formula & space group & theory & result \\
\hline
BaLaZn2Si2 & P-3m1 & SevenNet-l3i5 (machine-learned potential) & second-order elastic constant C44 19.80 GPa; Poisson's ratio (Voigt–Reuss–Hill average) 0.313; speed of sound (longitudinal, polycrystalline) 4.102 km/s; speed of sound (shear waves, polycrystal) 2.140 km/s; Debye temperature from elastic constants 244.9 K \\
Y₂PdAl₆ & P-3m1 & PET-MAD-S 1.6 (machine-learned potential) & second-order elastic constant C44 43.07 GPa; Poisson's ratio (Voigt–Reuss–Hill average) 0.248; speed of sound (longitudinal, polycrystalline) 5.725 km/s; speed of sound (shear waves, polycrystal) 3.315 km/s; Debye temperature from elastic constants 411.5 K \\
CaLiYIn & F-43m & DFT-PBEsol & second-order elastic constant C44 38.94 GPa; Poisson's ratio (Voigt–Reuss–Hill average) 0.229; speed of sound (longitudinal, polycrystalline) 4.396 km/s; speed of sound (shear waves, polycrystal) 2.607 km/s; Debye temperature from elastic constants 289.8 K \\
Mo3IrRuAl3 & P3m1 & PET-OMAD-S (machine-learned potential) & second-order elastic constant C44 67.23 GPa; Poisson's ratio (Voigt–Reuss–Hill average) 0.326; speed of sound (longitudinal, polycrystalline) 5.876 km/s; speed of sound (shear waves, polycrystal) 2.989 km/s; Debye temperature from elastic constants 401.2 K \\
Ti₃N₄ & R-3m & PET-OMat-S (machine-learned potential) & second-order elastic constant C44 89.32 GPa; Poisson's ratio (Voigt–Reuss–Hill average) 0.349; speed of sound (longitudinal, polycrystalline) 8.124 km/s; speed of sound (shear waves, polycrystal) 3.912 km/s; Debye temperature from elastic constants 606.1 K \\
Sr₂CdI₆ & P-31m & PET-OMat-S+D3(BJ) (machine-learned potential) & second-order elastic constant C44 4.28 GPa; Γ-point frequency of the computational cell's topmost phonon branch 140.2 cm⁻¹; Poisson's ratio (Voigt–Reuss–Hill average) 0.291 \\
LiLuSeTe & P3m1 & PET-MAD-S 1.6 (machine-learned potential) & second-order elastic constant C44 3.39 GPa; Poisson's ratio (Voigt–Reuss–Hill average) 0.355 \\
ScZrN & P3m1 & PET-OMAD-S (machine-learned potential) & second-order elastic constant C44 15.69 GPa; Poisson's ratio (Voigt–Reuss–Hill average) 0.339 \\
B₂NP & P3m1 & DFT (LDA) & second-order elastic constant C44 173.9 GPa; Poisson's ratio (Voigt–Reuss–Hill average) 0.159; Vickers hardness predicted by an empirical model 30.60 GPa; speed of sound (longitudinal, polycrystalline) 12.43 km/s; speed of sound (shear waves, polycrystal) 7.915 km/s; Debye temperature from elastic constants 1267 K \\
KCdYF6 & P312 & PET-MAD-S 1.6 (machine-learned potential) & second-order elastic constant C44 13.39 GPa; Poisson's ratio (Voigt–Reuss–Hill average) 0.326; speed of sound (longitudinal, polycrystalline) 3.438 km/s; speed of sound (shear waves, polycrystal) 1.748 km/s; Debye temperature from elastic constants 221.2 K \\
PtCuAgZn & P4mm & PET-MAD-S 1.6 (machine-learned potential) & second-order elastic constant C44 78.65 GPa; Poisson's ratio (Voigt–Reuss–Hill average) 0.361; speed of sound (longitudinal, polycrystalline) 3.797 km/s; speed of sound (shear waves, polycrystal) 1.773 km/s; Debye temperature from elastic constants 244.3 K \\
KNaLiSb & R3m & MACE-MPA-0 (machine-learned potential) & second-order elastic constant C44 7.60 GPa; Poisson's ratio (Voigt–Reuss–Hill average) 0.233; speed of sound (longitudinal, polycrystalline) 3.441 km/s; speed of sound (shear waves, polycrystal) 2.031 km/s; Debye temperature from elastic constants 209.0 K \\
ScZnIn & F-43m & DFT-HSE06 & second-order elastic constant C44 51.62 GPa; Poisson's ratio (Voigt–Reuss–Hill average) 0.227; speed of sound (longitudinal, polycrystalline) 4.805 km/s; speed of sound (shear waves, polycrystal) 2.857 km/s; Debye temperature from elastic constants 338.4 K \\
PtAl₄ & I4/mmm & PET-OMAD-S (machine-learned potential) & second-order elastic constant C44 40.27 GPa; Poisson's ratio (Voigt–Reuss–Hill average) 0.320; speed of sound (longitudinal, polycrystalline) 4.887 km/s; speed of sound (shear waves, polycrystal) 2.515 km/s; Debye temperature from elastic constants 336.9 K \\
TiRhGe & P-62m & PET-MAD-S 1.6 (machine-learned potential) & second-order elastic constant C44 63.21 GPa; Poisson's ratio (Voigt–Reuss–Hill average) 0.336; speed of sound (longitudinal, polycrystalline) 5.526 km/s; speed of sound (shear waves, polycrystal) 2.748 km/s; Debye temperature from elastic constants 371.6 K \\
Ga₂Al₅P₄Sb₃ & R3m & DFT-PBEsol & second-order elastic constant C44 31.58 GPa; Poisson's ratio (Voigt–Reuss–Hill average) 0.272; Vickers hardness predicted by an empirical model 5.443 GPa; speed of sound (longitudinal, polycrystalline) 5.502 km/s; speed of sound (shear waves, polycrystal) 3.079 km/s; Debye temperature from elastic constants 354.6 K \\
CsRb2LaI6 & R3 & PET-MAD-S 1.6+D3(BJ) (machine-learned potential) & second-order elastic constant C44 2.99 GPa; Poisson's ratio (Voigt–Reuss–Hill average) 0.396; speed of sound (longitudinal, polycrystalline) 1.845 km/s; speed of sound (shear waves, polycrystal) 0.766 km/s; Debye temperature from elastic constants 68.47 K \\
NbVC & P4/nmm & PET-MAD-S 1.6 (machine-learned potential) & second-order elastic constant C44 118.9 GPa; Poisson's ratio (Voigt–Reuss–Hill average) 0.258; speed of sound (longitudinal, polycrystalline) 7.750 km/s; speed of sound (shear waves, polycrystal) 4.423 km/s; Debye temperature from elastic constants 636.3 K \\
IrIn₂ & Fm-3m & DFT-PBEsol & second-order elastic constant C44 36.11 GPa; intraband plasma frequency ωp (isotropic average) 6.840 eV; orientation-averaged ρλ product 9.694 10⁻¹⁶ Ω m²; Poisson's ratio (Voigt–Reuss–Hill average) 0.368; speed of sound (longitudinal, polycrystalline) 3.894 km/s; speed of sound (shear waves, polycrystal) 1.777 km/s \\
Sc2N & I41/amd & MACE-MPA-0 (machine-learned potential) & second-order elastic constant C44 96.73 GPa; Poisson's ratio (Voigt–Reuss–Hill average) 0.218; speed of sound (longitudinal, polycrystalline) 7.747 km/s; speed of sound (shear waves, polycrystal) 4.651 km/s; Debye temperature from elastic constants 610.0 K \\
AuCu2SiS4 & I-42m & PET-MAD-S 1.6 (machine-learned potential) & second-order elastic constant C44 32.06 GPa; Poisson's ratio (Voigt–Reuss–Hill average) 0.370; speed of sound (longitudinal, polycrystalline) 4.586 km/s; speed of sound (shear waves, polycrystal) 2.082 km/s; Debye temperature from elastic constants 264.2 K \\
Sc₄Zn₃Ga & R-3m & PET-MAD-S 1.6 (machine-learned potential) & second-order elastic constant C44 35.82 GPa; Poisson's ratio (Voigt–Reuss–Hill average) 0.259; speed of sound (longitudinal, polycrystalline) 5.085 km/s; speed of sound (shear waves, polycrystal) 2.900 km/s; Debye temperature from elastic constants 362.4 K \\
Pt₅Cu & P-62m & EAM (force field) & second-order elastic constant C44 46.29 GPa; Poisson's ratio (Voigt–Reuss–Hill average) 0.384; speed of sound (longitudinal, polycrystalline) 4.083 km/s; speed of sound (shear waves, polycrystal) 1.771 km/s; Debye temperature from elastic constants 244.6 K \\
CaSc₂Ni₃ & P4/mmm & PET-OMat-S (machine-learned potential) & second-order elastic constant C44 29.94 GPa; Poisson's ratio (Voigt–Reuss–Hill average) 0.311; speed of sound (longitudinal, polycrystalline) 4.969 km/s; speed of sound (shear waves, polycrystal) 2.603 km/s; Debye temperature from elastic constants 335.8 K \\